Computed values

Crystal  Space group  System  Method  Remark  ΔE relative to the Pm ordered structure (33% unlike pairs) [meV per atom]
GaAl3N4  Cm  -  PET-MAD-S 1.6 (machine-learned potential)  -  -0.570
monoclinic ordered Sc0.625Al0.375N  P2/m  Pm-type order, 46% pairs of dissimilar atoms  optB88-vdW  doubtful: it includes the strain energy of another functional's geometry  5.339